Si3C2 (space group Cm), -0.8% uniaxial strain along [010] by GFN1-xTB (tight binding) -> mean atomic volume 13 Å^3/atom
GaBN2 (space group No. 156) by r2SCAN+rVV10 -> electron effective mass m* 0.38 m_e
Y2Zr3Al3 (space group No. 38) by PBE -> theoretical density 4.902 g cm⁻³, mean distance to the closest neighbouring atom 2.955 Å, unit-cell parameter a 5.003 Å, b 6.522 Å, length of lattice vector c 11.05 Å, mean distance d_avg of the 12 nearest atoms from the Y site 3.222 Å
Cr2HfCN2 (space group No. 139), using the Ti2HfCN2 cell parameters by PBE -> mean distance to the closest neighbouring atom 2.095 Å, mean distance d_avg of the 6 nearest atoms from the Cr site 2.186 Å
ruthenium(III) bromide, nanosheet by PBE -> min. optical phonon freq. at Γ (imag. as negative) 59.81 1/cm
WMoS3Te (space group No. 156), +2% (0001) biaxial strain by GW (G0W0@LDA) -> calculated band gap Eg 0.7 eV
SnPbSSe, nanosheet, biaxial in-plane strain ε = +0.75% by LDA -> mean distance to the closest neighbouring atom 2.640 Å, thickness t measured between outermost atomic centres 2.729 Å, minimum distance from Sn to its nearest neighbors 2.552 Å, longest Sn bond length in the first coordination shell 2.552 Å
LuGa2AlO6 (space group No. 146) by AM05 (remark: doubtful: it includes the strain energy of another functional's geometry) -> formation energy -2.5 eV/atom